According to HSE, trigonal Ba2ZnF6 in P-3m1 has a volume of 14.7 Å³/atom.
According to PET-OMat-S+D3(BJ) (machine-learned potential), orthorhombic CuSiO3 (copper metasilicate) in Pmma (+3% uniaxial strain along [010]) (remark: not the ground state) has an energy relative to the unstrained cell of 9.595 meV/atom and a uniaxial stress, positive in tension of 8.829 GPa.
According to MACE-MPA-0 (machine-learned potential), stannite-type CZGSe (-1% biaxial strain in the (001) plane) has a lowest optical phonon at the zone centre (negative if imaginary) of 61.50 cm⁻¹.
According to GGA-PBEsol, monoclinic Ca2ZnO3 in P21/m has a mean electron mass of 0.36 m_e.
According to r²SCAN, trigonal B2NP in P3m1 (-1.5% biaxial strain in the (11-20) plane) has a theoretical smallest direct gap of 1.097 eV.
At the HSE level, triclinic Li2InAlSeS3 in P1 (+1.6% biaxial strain in the (001) plane, other dimensions held) shows a mean distance to the nearest neighbour of 2.366 Å, a shortest distance from Li to its first shell of neighbours of 2.467 Å and a longest distance from Li to its first shell of neighbours of 2.603 Å.
According to SCAN+rVV10, trigonal Mo3PtS7Te in P3m1 has an energy of formation of -0.59 eV/atom.
At the HSE06+D3(BJ) level, Y3N2 in R-3m shows an energy of formation of -1.56 eV/atom.